Calculated properties

MnCoPtNi (Pmm2), (110) surface, 4.3 Å film / DFT (PBEsol) / mean nearest-neighbour distance 2.429 Å / height difference between the highest and lowest nuclei in the film 2.295 Å / minimum interatomic distance 2.354 Å